Simulation summary

Crystal  Symmetry  Theory  Repeat distance per layer in the bulk [angstrom]  d_min (interlayer, atom to atom) [angstrom]
FeSe  #129  r2SCAN+rVV10  5.50  3.76